With PBE, we obtain for TiTa3 [Cmmm] a density of electronic states g(E) within roughly 0.2 eV on either side of the Fermi level of 1.589 states/eV per atom and a mean Fermi velocity ⟨vF⟩ of 3.456 10⁵ m/s.

Calculations on Li2PdGa [F-43m] with LDA yield a density of electronic states g(E) within roughly 0.2 eV on either side of the Fermi level of 0.348 states/eV per atom and a mean Fermi velocity ⟨vF⟩ of 8.770 10⁵ m/s.

With SCAN, we obtain for AlB2-type ScB2 [P6/mmm] a density of electronic states g(E) within roughly 0.2 eV on either side of the Fermi level of 0.283 states/eV per atom and a mean Fermi velocity ⟨vF⟩ of 6.280 10⁵ m/s.

Calculations on Os [P63/mmc] with PBEsol yield a density of electronic states g(E) within roughly 0.2 eV on either side of the Fermi level of 0.572 states/eV per atom, a mean Fermi velocity ⟨vF⟩ of 7.990 10⁵ m/s, an isotropically averaged Drude plasma energy of 8.577 eV, an unscreened plasma energy in the basal plane of 8.079 eV, a ħω_p,c of 9.496 eV and a ρ0λ averaged over transport directions of 5.506 10⁻¹⁶ Ω m².

With PBE+SOC, we obtain for beta-Sn [I41/amd] (at p = 4.5 GPa) a density of electronic states g(E) within roughly 0.2 eV on either side of the Fermi level of 0.422 states/eV per atom and a mean Fermi velocity ⟨vF⟩ of 13.31 10⁵ m/s.

Calculations on hexagonal WC [P-6m2] ((0001) biaxial strain, ε = +1%) with PBE yield a density of electronic states g(E) within roughly 0.2 eV on either side of the Fermi level of 0.154 states/eV per atom, a mean Fermi velocity ⟨vF⟩ of 5.023 10⁵ m/s, an isotropically averaged Drude plasma energy of 3.161 eV, an unscreened plasma energy in the basal plane of 3.275 eV, a ħω_p,c of 2.918 eV and a ρ0λ averaged over transport directions of 25.97 10⁻¹⁶ Ω m².

Calculations on TiTaRu2 [P4/mmm] with PW91 yield a density of electronic states g(E) within roughly 0.2 eV on either side of the Fermi level of 0.820 states/eV per atom and a mean Fermi velocity ⟨vF⟩ of 2.951 10⁵ m/s.

With optB88-vdW, we obtain for Ti3AlC [Pm-3m] a density of electronic states g(E) within roughly 0.2 eV on either side of the Fermi level of 0.604 states/eV per atom.